With PET-OMat-S (machine-learned potential), we obtain for AlCuPdZn (F-43m) a formation energy of -0.4 eV per atom. With PET-MAD-S 1.6 (machine-learned potential), we obtain for Au2GeSb (Pmmn) a formation energy of 0.1 eV per atom. Calculations on ZrAu (P4/nmm) with SevenNet-0 (machine-learned potential) yield a formation energy of -0.5 eV per atom. With PBEsol, we obtain for Fe12GaGe3 (Imm2) a formation energy of -0.1 eV per atom. With r2SCAN, we obtain for SnV5 (Cmmm) a formation energy of -0.1 eV per atom. With PET-OMat-S (machine-learned potential), we obtain for a sheet of CuB2C8N8 a formation energy of 0.2 eV per atom. With BEEF-vdW, we obtain for GeSc7SnTe2 (Cm) (remark: doubtful: it includes the strain energy of another functional's geometry) a formation energy of -0.7 eV per atom. With HSE06, we obtain for Al8Au (I4/mmm) (remark: doubtful: it includes the strain energy of another functional's geometry) a formation energy of -0.1 eV per atom.